Simulation summary

Mg-doped GaP (5×10¹⁶ cm⁻³) under +0.28% strain was studied in effective-mass theory with HSE06 parameters and dopant level, in ionisation statistics, where its carrier freezeout temperature (Tfo) equals 145 K.